DFT results

Formula, Symmetry, System, Theory, Remark, Result
Zr2Sc2BaSb2S, "I4/mmm, tetragonal", -, r²SCAN, -, net spin moment 0.00 μ_B/atom
cubic Laves phase W2Hf(211) slab, -, -, GGA-PBEsol, -, work function 4.12 eV
WZnYO5, "Pbam, orthorhombic", -, r²SCAN, -, net spin moment 0.00 μ_B/atom
Hf3UC4, "P4/nmm, tetragonal", -, GGA-PBEsol, -, density 13.34 g cm⁻³; E_compound − E_competing phases 34 meV/atom; total DOS at the Fermi energy 0.48 per eV per atom
alpha-B, R-3m, -, r²SCAN, -, net spin moment 0.00 μ_B/atom
zirconium monogermanide (ZrGe), "Fm-3m, cubic", -, "a learned potential, on a structure that the potential relaxed and DFT didn't", -, "volume after relaxation with a machine-learning interatomic potential instead of DFT 20.05 A^3/atom; formation energy from a machine-learning potential on its own relaxed structure without DFT relaxation -0.786 eV/atom; ML-potential decomposition energy (negative if stable, structure relaxed by the potential and not by DFT) 82 meV/atom"
SrCaU2O8, R-3m, -, r²SCAN, -, modulus of rigidity 61 GPa; modulus of elasticity 160 GPa
Al2SbAsO8, "P2, monoclinic", -, r2SCAN+rVV10, -, compression modulus 238 GPa
Fr2O, P-3m1, (0001) surface, "HSE06, as a correction to r2SCAN+rVV10", -, HSE06 ionization potential of the most stable surface 2.54 eV; HSE06 electron affinity 0.91 eV
Mo3Na2S4, "P-1, triclinic", -, r²SCAN, -, net spin moment 0.00 μ_B/atom
GaPt4Rh2Th2, "C2/m, monoclinic", -, r²SCAN, -, net spin moment 0.00 μ_B/atom
Bi4Pb3Pd3(107) slab, "I4/m, tetragonal", -, r2SCAN+rVV10, -, surface energy 0.69 J/m²
Ba3Al2As4, Pnma, -, HSE06, -, calculated bandgap energy 1.75 eV
Cs2Pt4Ge3Si, Cmcm, -, r²SCAN, -, volume 26.2 A^3/atom
AlGaCa2O5, "Pnma, orthorhombic", -, HSE06, -, volume 11.8 A^3/atom
Cd2Mn3O8, C2/m, -, "a search for hops corrected in HSE06 (with a learned potential, which alone relaxed some or all structures)", here with no correction for the supercell's size, copper interstitial migration energy along the most favorable pathway (HSE06) 0.34 eV
La2Te2O7(100) slab, "Fd-3m, cubic", -, band alignment in G0W0 (on r2SCAN's bands), a learned potential puts a cut that couldn't be used 0.17 J/m² lower; the crystal distorts in a learned potential, G₀W₀ ionisation potential (IP) 4.14 eV; G0W0 electron affinity of the most stable surface 1.49 eV
LiCuAl, P3m1, -, r²SCAN, -, "mean linear thermal expansion coefficient at 300 K within the full quasi-harmonic approximation (r2SCAN) 20.9 10⁻⁶/K; absolute ratio of negative- to positive-Grüneisen mode contributions to thermal expansion at 300 K, calculated with r²SCAN 0.00 %"
TiZnSb2, I-42d, (100) surface, r2SCAN+rVV10, -, work function 4.64 eV
CsSe3S3, "P-1, triclinic", -, r2SCAN+rVV10, -, E_compound − E_competing phases 35 meV/atom
CuTmO2, "P63/mmc, hexagonal", -, r²SCAN, -, E_ST(h⁺) 0.22 eV; hole polaron level above the VBM 0.70 eV
SrCu2Al2, I4/mmm, -, r²SCAN, -, modulus of rigidity 36.3 GPa; modulus of elasticity 91.9 GPa
Ti9O17, P-1, -, r2SCAN+U, -, net spin moment 0.00 μ_B/atom
Mg3Pd20Si6, F-43m, -, HSE06, -, calculated bandgap energy 0.00 eV
strontium metasilicate (SrSiO3), "P-1, triclinic", -, "r2SCAN, with faces that a learned potential relaxed and DFT didn't", -, formation energy of a 5 nm nanoparticle from MLIP-relaxed slabs (no DFT relaxation) -3.104 eV/atom
Ti7Cr2In2N8, "P-3m1, trigonal", neutral vacant indium site, r²SCAN, -, ΔM_tot per vacancy 0.29 μB
ScVCo2Bi2, I-42d, -, r²SCAN, -, net spin moment 0.00 μ_B/atom
ZnW7, "C2/m, monoclinic", -, r²SCAN, -, density 17.84 g cm⁻³; E_compound − E_competing phases 27 meV/atom; E_coh 7.13 eV/atom; total DOS at the Fermi energy 0.35 per eV per atom
VGaSi7O18, "P1, triclinic", -, r2SCAN+rVV10, -, compression modulus 38 GPa
InLa2SbN2, "R3m, rhombohedral", -, HSE06, -, net spin moment 0.00 μ_B/atom
Sm2Pr3Ge3, "P63/mcm, hexagonal", -, r²SCAN, 4f moments left out; the magnetic order is undecided, maximum on-site magnetic moment 0.09 μB; saturation magnetic polarisation J_s 0.04 T; modulus of the electron spin polarization P(E_F) 1 %; energy of the lowest non-ferromagnetic order relative to the ferromagnetic state 1 meV per magnetic atom
Be3ZnTe4, "I-42m, tetragonal", -, HSE06, -, calculated minimum direct band gap 2.75 eV; calculated band gap in the presence of spin-orbit coupling 2.44 eV